First-principles data

IrWO4 (I4_1md, #109) by vdW-DF-cx (remark: doubtful: it includes the strain energy of another functional's geometry) -> ΔE_mix vs. P42/mnm IrO2 and P42/mnm WO2 29.67 meV atom⁻¹